DFT results

## tetragonal MgF2(100)/cubic ScN(100) interface
r2SCAN+rVV10 with HSE06 band edges results
valence band step from ScN to MgF2: -6.27 eV
conduction band step from ScN to MgF2: 2.43 eV

## cubic SrS(100)/cubic CdS(100) interface, fit 2
r2SCAN+rVV10 with HSE06 band edges results
valence band step from CdS to SrS: -0.0754 eV
conduction band step from CdS to SrS: 1.23 eV

## I-42m Zr3GeO8(101) on P-4m2 Ga2AsP(100) [zincblende (110)]
r2SCAN+rVV10 with HSE06 band edges results
valence band step from Ga2AsP to Zr3GeO8: -3.59 eV
conduction band step from Ga2AsP to Zr3GeO8: 0.363 eV

## cubic CdTe(110)/cubic CaF2(110) interface, fit 2
r2SCAN+rVV10 with HSE06 band edges results
valence band step from CaF2 to CdTe: 4.23 eV
conduction band step from CaF2 to CdTe: -3.97 eV

## cubic KI(110)/rhombohedral Al2O3(01-12) interface, fit 2
r2SCAN+rVV10 with HSE06 band edges results
valence band step from Al2O3 to KI: 1.55 eV
conduction band step from Al2O3 to KI: -1.93 eV

## R-3m MgCN2(11-20) on P-1 CaGe2O5(10-1)
r2SCAN+rVV10 with HSE06 band edges results
valence band step from CaGe2O5 to MgCN2: 1.86 eV
conduction band step from CaGe2O5 to MgCN2: 2.22 eV

## tetragonal AgGaTe2(101)/orthorhombic CaSO4(001) interface, fit 2
r2SCAN+rVV10 with HSE06 band edges results
valence band step from CaSO4 to AgGaTe2: 3.50 eV
conduction band step from CaSO4 to AgGaTe2: -3.66 eV

## tetragonal CuAlS2(101)/cubic Ge(110) interface
r2SCAN+rVV10 with HSE06 band edges results
valence band step from Ge to CuAlS2: -1.49 eV
conduction band step from Ge to CuAlS2: 0.976 eV

## I4/m Ba2CaWO6(101) on R-3m Sb2Te3(0001)
r2SCAN+rVV10 with HSE06 band edges results
valence band step from Sb2Te3 to Ba2CaWO6: -0.151 eV
conduction band step from Sb2Te3 to Ba2CaWO6: 3.88 eV

## I4mm BaSrTi2O6(110) [perovskite (100)] on P63/mmc CuScO2(11-20)
r2SCAN+rVV10 with HSE06 band edges results
valence band step from CuScO2 to BaSrTi2O6: -1.43 eV
conduction band step from CuScO2 to BaSrTi2O6: -1.78 eV

## P21/m In6S7(101) on R3m InSe(0001)
r2SCAN+rVV10 with HSE06 band edges results
valence band step from InSe to In6S7: 0.845 eV
conduction band step from InSe to In6S7: 0.426 eV

## tetragonal MgF2(110)/rhombohedral Ag3AsSe3(11-20) interface
r2SCAN+rVV10 with HSE06 band edges results
valence band step from Ag3AsSe3 to MgF2: -6.53 eV
conduction band step from Ag3AsSe3 to MgF2: 1.76 eV

## rhombohedral KNdS2(10-14)/cubic InP(110) interface
r2SCAN+rVV10 with HSE06 band edges results
remark: 4f levels left out
valence band step from InP to KNdS2: -1.15 eV
conduction band step from InP to KNdS2: 0.543 eV

## R3m KNO3(11-20) on P-4m2 Ga2AsP(100) [zincblende (110)]
r2SCAN+rVV10 with HSE06 band edges results
valence band step from Ga2AsP to KNO3: -3.66 eV
conduction band step from Ga2AsP to KNO3: -0.366 eV

## tetragonal CuAlTe2(110)/TiO2(101) [P42/mnm] interface
r2SCAN+rVV10 with HSE06 band edges results
valence band step from TiO2 to CuAlTe2: 2.46 eV
conduction band step from TiO2 to CuAlTe2: 1.20 eV

## Fm-3m Ar(100) on P43212 ZnP2(001)
r2SCAN+rVV10 with HSE06 band edges results
valence band step from ZnP2 to Ar: -5.84 eV
conduction band step from ZnP2 to Ar: 2.45 eV

## tetragonal Ba2ZnN2(110)/tetragonal MgF2(101) interface, fit 2
r2SCAN+rVV10 with HSE06 band edges results
valence band step from MgF2 to Ba2ZnN2: 6.33 eV
conduction band step from MgF2 to Ba2ZnN2: -2.12 eV

## I23 Bi12SiO20(100) on I41/a CaMoO4(001)
r2SCAN+rVV10 with HSE06 band edges results
valence band step from CaMoO4 to Bi12SiO20: 1.02 eV
conduction band step from CaMoO4 to Bi12SiO20: -0.430 eV

## rhombohedral GeSb2Te4(0001)/cubic MgO(100) interface
r2SCAN+rVV10 with HSE06 band edges results
valence band step from MgO to GeSb2Te4: 1.77 eV
conduction band step from MgO to GeSb2Te4: -4.69 eV

## Fd-3m Lu2Sn2O7(110) on I4/mmm CsAuCl3(112)
r2SCAN+rVV10 with HSE06 band edges results
valence band step from CsAuCl3 to Lu2Sn2O7: -0.805 eV
conduction band step from CsAuCl3 to Lu2Sn2O7: 2.81 eV

## tetragonal TeO2(100)/rhombohedral RbHoO2(10-14) interface, fit 2
r2SCAN+rVV10 with HSE06 band edges results
remark: 4f levels left out
valence band step from RbHoO2 to TeO2: -0.529 eV
conduction band step from RbHoO2 to TeO2: -1.47 eV

## monoclinic InNbO4(010)/tetragonal AgInS2(101) interface
r2SCAN+rVV10 with HSE06 band edges results
valence band step from AgInS2 to InNbO4: -1.98 eV
conduction band step from AgInS2 to InNbO4: 1.44 eV

## rhombohedral GaF3(10-14)/HfO2(110) [Pca21] interface, fit 3
r2SCAN+rVV10 with HSE06 band edges results
valence band step from HfO2 to GaF3: -2.54 eV
conduction band step from HfO2 to GaF3: -0.820 eV

## Fm-3m Rb2Te(111) on Fm-3m CaF2(111)
r2SCAN+rVV10 with HSE06 band edges results
valence band step from CaF2 to Rb2Te: 5.96 eV
conduction band step from CaF2 to Rb2Te: -1.01 eV

## monoclinic TaON(11-1)/cubic RbCaF3(100) interface
r2SCAN+rVV10 with HSE06 band edges results
valence band step from RbCaF3 to TaON: 3.43 eV
conduction band step from RbCaF3 to TaON: -2.21 eV

## orthorhombic Au2O3(110)/cubic Ge(110) interface, fit 2
r2SCAN+rVV10 with HSE06 band edges results
valence band step from Ge to Au2O3: -1.63 eV
conduction band step from Ge to Au2O3: 0.198 eV

## rhombohedral Bi2Te2S(0001)/rhombohedral KSmS2(0001) interface
r2SCAN+rVV10 with HSE06 band edges results
remark: 4f levels left out
valence band step from KSmS2 to Bi2Te2S: -1.17 eV
conduction band step from KSmS2 to Bi2Te2S: -4.02 eV

## cubic NaF(100)/cubic CsPbF3(100) interface
r2SCAN+rVV10 with HSE06 band edges results
valence band step from CsPbF3 to NaF: -4.13 eV
conduction band step from CsPbF3 to NaF: 1.95 eV

## Pm-3m BaZrO3(110) on Pm-3m BaSnO3(110), fit 2
r2SCAN+rVV10 with HSE06 band edges results
valence band step from BaSnO3 to BaZrO3: 0.196 eV
conduction band step from BaSnO3 to BaZrO3: 2.29 eV

## rhombohedral SnSb2Te4(0001)/trigonal Ag2BaS2(0001) interface
r2SCAN+rVV10 with HSE06 band edges results
valence band step from Ag2BaS2 to SnSb2Te4: 0.337 eV
conduction band step from Ag2BaS2 to SnSb2Te4: -1.43 eV

## cubic Y3Al5O12(110)/cubic AlSb(110) interface
r2SCAN+rVV10 with HSE06 band edges results
valence band step from AlSb to Y3Al5O12: -3.82 eV
conduction band step from AlSb to Y3Al5O12: 0.870 eV

## tetragonal FeF2(001)/tetragonal HgCdTe2(001) [zincblende (100)] interface
r2SCAN+rVV10 with HSE06 band edges results
valence band step from HgCdTe2 to FeF2: -0.666 eV
conduction band step from HgCdTe2 to FeF2: 2.61 eV